Task: estimate the r2SCAN+U+rVV10 result for monoclinic Sb₂O₂(C₂O₄) [C2/m].
Answer: density 4.13 g/cm³

Q: What does DFT-r2SCAN give for SiO2 [I-43m]?
A: The density is 1.77 g/cm³, the energy above competing phases is 16 meV/atom and the cohesive energy is 6.46 eV/atom.
Measurements on SiO2 (phase not stated) find a density of 2.65 g/cm³ (crystalline). Measurements on SiO2 (quartz, P3121) find a cohesive energy of 1851 kJ/mol (0 K).

Q: What does DFT-r2SCAN give for trigonal Pd₁₀In₇ [P3̄1m]?
A: The density is 10.34 g/cm³, the energy above competing phases is 67 meV/atom, the cohesive energy is 3.92 eV/atom and the states at Fermi level is 0.35 per eV per atom.

Q: What does DFT-r2SCAN give for orthorhombic Li₄O(O₂) [Pnma]?
A: The density is 2.05 g/cm³ and the cohesive energy is 3.75 eV/atom.